Computed values

Q: What does GGA-PBE give for rhombohedral AlLi7Si2 (R-3m, #166)?
A: The net magnetic moment is 0.00 μB per atom.

Q: What does r²SCAN give for rhombohedral FeO6Pb2Ta (R3, #146)?
A: The net magnetic moment is 0.00 μB per atom.

Q: What does r²SCAN give for tetragonal Au2EuF8 (I422, #97)?
A: The net magnetic moment is 0.64 μB per atom.

Task: estimate the r2SCAN+D4 result for monoclinic O6P4 (P21/m, #11).
Answer: net magnetic moment 0.00 μB per atom

Q: What does GGA-PBE give for TaBe3B2 (P6/mmm)?
A: The net magnetic moment is 0.00 μB per atom.

Task: estimate the r²SCAN result for Ba9Sr40Zn26 (P2/m) (remark: the magnetic order is undecided).
Answer: net magnetic moment 0.04 μB per atom

Q: What does r2SCAN+U give for ZrMo2O8 (P213)?
A: The net magnetic moment is 0.00 μB per atom.

Task: estimate the r²SCAN result for Li4Mn3Ge2P6 (C222).
Answer: net magnetic moment 0.28 μB per atom

Task: estimate the HSE06 result for Sr3CuRu2O9 (C2/c).
Answer: net magnetic moment 0.07 μB per atom

Q: What does r2SCAN+U give for monoclinic Li3MoNi2O6 (C2/m, #12)?
A: The net magnetic moment is 0.00 μB per atom.

Q: What does GGA-PBE give for cubic GaLi2Rh (F-43m, #216)?
A: The net magnetic moment is 0.00 μB per atom.

Task: estimate the r²SCAN result for Ni3Zr4S8 (P3m1).
Answer: net magnetic moment 0.00 μB per atom

Task: estimate the GGA-PBE result for tetragonal BaGe3Pd (I4mm, #107).
Answer: net magnetic moment 0.00 μB per atom

Task: estimate the r²SCAN result for triclinic NaO4PbRb3 (P-1, #2).
Answer: net magnetic moment 0.00 μB per atom

Task: estimate the GGA-PBE result for Te (I41/amd).
Answer: net magnetic moment 0.00 μB per atom

Task: estimate the LDA result for orthorhombic FePTa (Pnma, #62).
Answer: net magnetic moment 0.00 μB per atom